crystal & case & method & remark & harmonic wavenumber [cm-1] \\
\hline
alpha-cristobalite SiO2 (101) surface carrying 4.9 × 10¹⁴ single silanols/cm² & band of the Si-O stretch of OH bonded to Ga and Si (one mode per cell) at the reacting site before the step Ga-O-H* + HfCl4 → Ga-O-HfCl3* + HCl (earlier: GaMe3 binds at O-H and loses Me as CH4, then H2O replaces the grafted group's Me with OH, releasing CH4 (twice)), supercell cross-section 1.6 nm² & rev-vdW-DF2 & such values missed their lab check in r2SCAN+rVV10 & 790 \\